DFT results

(11-20) hexagonal Zr2BTe surface (space group No. 194), 7.2-Å-thick slab by DFT (r2SCAN) → DOS within ~0.2 eV of E_F 0.516 states/eV per atom
Ta2RuPt (space group I4/mmm), (100) surface, 8.1 Å film by MS0 → DOS within ~0.2 eV of E_F 0.970 states/eV per atom
orthorhombic SrSnS2 (space group No. 26) by r²SCAN0 → theoretical largest gap near E_F 1.120 eV, theoretical HOMO-LUMO gap 1.120 eV
(110) LiTiSi2O6 clinopyroxene surface (space group No. 15), 12.6-Å-thick slab by r²SCAN+D3(BJ) → surface energy σ 1.08 J m-2
WMo3ReS10 (space group Cm) by HSE06+D3(BJ) (remark: doubtful: it includes the strain energy of another functional's geometry) → formation energy -0.91 eV atom⁻¹
triclinic RbCdBiBrCl5 (space group No. 1) by LAK (remark: doubtful: it includes the strain energy of another functional's geometry) → energy of mixing ΔE_mix (reference states: RbCdBiBr6 and RbCdBiCl6, both in space group P312) -1.006 meV/atom
MgBiS2Br, (100) film, about 13 Å thick, orientation given in the ordered crystal's axes, with antimony in place of the outermost bismuth by DFT (PBEsol) → theoretical band-gap energy 1.21 eV
(100) orthorhombic Pd3Se surface (space group No. 63), 7.7-Å-thick slab by DFT (r2SCAN) → WF 4.22 eV
Cd3Zn3S4Te2 (space group Cm), neutral Cd vacancy (site 3 of 3), 36-atom cell, from the pure elements by DFT (PBEsol) → energy of formation 2.80 eV
(110) orthorhombic BaAg2SiSe2Te2 surface (space group No. 42), 3.6-Å-thick slab by MACE-MPA-0 (machine-learned potential) → surface energy σ 0.21 J m-2
trigonal niobium diboride (space group No. 164), Bi at the Nb position, 1 out of 18 by PET-OMat-S (machine-learned potential) → substitution energy E_sub 8.08 eV
(110) tetragonal Co3Pt4Cu surface (space group No. 123), 9.5-Å-thick slab by DFT (PBEsol) → WF 5.23 eV
FrNbF6 (space group R-3), (11-20) surface, 12.2 Å film by DFT (r2SCAN) → surface energy σ 0.10 J m-2
monoclinic In3Al2PSb4 (space group No. 8) by DFT (r2SCAN) → theoretical largest gap near E_F 0.569 eV, theoretical HOMO-LUMO gap 0.569 eV
HfNb2P (space group Cmcm), Ti substituting for Hf, 1 in 6 by vdW-DF2 → DOS within ~0.4 eV of E_F 0.567 states/eV per atom
rhombohedral Al4Hf2ZrC6 (space group No. 166), neutral antisite Zr on the Hf sublattice, 52-site supercell by SG4 (remark: doubtful) → DOS within ~0.4 eV of E_F 0.138 states/eV per atom